[r2SCAN shifted to the HSE06 gap] triclinic Mo5AlMg3NaO20 (P-1): real part of the refractive index at 589 nm with the electric field 34° off the b axis = 1.95, refractive index n for 589 nm light polarised at 34° to the c axis = 1.96, real part of the refractive index at 589 nm with the electric field 29° off the a axis = 1.98
[r2SCAN+U shifted to the HSE06 gap] triclinic Li2CrVP4O14 (P1): real part of the refractive index at 589 nm with the electric field 32° off the b axis = 1.66, refractive index n for 589 nm light polarised at 26° to the c axis = 1.68, real part of the refractive index at 589 nm with the electric field 17° off the a axis = 1.70